Calculated properties

DFT (PBEsol) gives La2NiOsSi6 [Amm2, #38] a net magnetization of 0.0 μB/atom.
r²SCAN+U predicts that NiMnO2 [Fd-3m, #227] has a net magnetization of 0.0 μB/atom.
r2SCAN meta-GGA gives La4Mg2Be3Si5 [Amm2, #38] (remark: the magnetic order is undecided) a net magnetization of 0.1 μB/atom.
r²SCAN+rVV10 gives AcTe2F [Amm2, #38] a net magnetization of 0.0 μB/atom.
r2SCAN meta-GGA gives Mg2AuGa3 [R-3m, #166] a net magnetization of 0.0 μB/atom.
r2SCAN meta-GGA gives lead oxymolybdate [C2/m, #12] a net magnetization of 0.0 μB/atom.
rev-vdW-DF2 predicts that Li4H3 [P4/mmm, #123] has a net magnetization of 0.0 μB/atom.
DFT (PBEsol) gives LiCaCd [Pnma, #62] a net magnetization of 0.0 μB/atom.
r2SCAN meta-GGA gives Zr6RuTe2 [P-62m, #189] a net magnetization of 0.0 μB/atom.
r²SCAN+rVV10 gives PbPtI6 [C2/c, #15] a net magnetization of 0.0 μB/atom.
r2SCAN meta-GGA gives NaNbMoO6 [R3, #146] a net magnetization of 0.0 μB/atom.
HSE06 hybrid DFT predicts that Be4P2Te [I-4m2] has a net magnetization of 0.0 μB/atom.
DFT (PBEsol) gives scandium(II) chloride [P-3m1, #164] a net magnetization of 0.0 μB/atom.
r²SCAN+rVV10 gives strontium niobium oxynitride [I4cm, #108] a net magnetization of 0.0 μB/atom.
r²SCAN+rVV10 gives Cs2ZnTiSe4 [I-4] a net magnetization of 0.0 μB/atom.
r2SCAN meta-GGA gives AgCaCl3 [Cmcm, #63] a net magnetization of 0.0 μB/atom.
r²SCANh predicts that Li3FeF6 [R3] has a net magnetization of 0.0 μB/atom.
r²SCAN+rVV10 predicts that thallium magnesium trichloride [Pm-3m, #221] has a net magnetization of 0.0 μB/atom.
r²SCAN+rVV10 gives Pb2AuI7 [P-1, #2] a net magnetization of 0.0 μB/atom.
r²SCAN+rVV10 predicts that K2HfNiAs2 [P-4m2, #115] has a net magnetization of 0.0 μB/atom.
DFT (PBEsol) gives LiSr2Rh [Fm-3m, #225] a net magnetization of 0.0 μB/atom.
r2SCAN meta-GGA gives RbNaGe2I6 [P21, #4] a net magnetization of 0.0 μB/atom.
r2SCAN meta-GGA gives Ni3Ga2Si [P6/mmm, #191] a net magnetization of 0.0 μB/atom.
r2SCAN meta-GGA predicts that Mg3Sn [P63/mmc] has a net magnetization of 0.0 μB/atom.